{"formula": "triclinic GaIn3S2Te4", "sg": "P1, no. 1", "xc": "r2SCAN", "remark": "doubtful: two programs disagree under PBEsol", "average Ga nearest-neighbor distance [Å]": 2.222}
{"formula": "In2AlGaS2TeSe", "sg": "Pm", "xc": "PBEsol", "average Ga nearest-neighbor distance [Å]": 2.325, "average Al nearest-neighbor distance [Å]": 2.268}
{"formula": "triclinic Ga3InS2Te4", "sg": "P1, no. 1", "xc": "r2SCAN", "remark": "doubtful: two programs disagree under PBEsol", "average Ga nearest-neighbor distance [Å]": 2.229}
{"formula": "In2Ga2S2TeSe", "sg": "Pm", "xc": "PBEsol", "average Ga nearest-neighbor distance [Å]": 2.323}